Calculated properties

Formula; Case; Theory; Remark; Mean bond length ⟨r⟩ of the stretching bonds [Å]
α-cristobalite SiO2(101) with 4.9 single silanols per nm²; "band of the O-H stretch of OH bonded to Hf (the 3rd highest in wavenumber of 3 such; one mode per cell) at the reacting site after the step O-Hf(NEtMe)(OH)2* + H2O → O-Hf(OH)3* + HNEtMe (earlier: Hf(NEtMe)4 binds at O-H and loses NEtMe as HNEtMe, then H2O replaces the grafted group's NEtMe with OH, releasing HNEtMe (twice)), 1.6 nm² cell"; PBEsol; the product may have lower forms; 0.973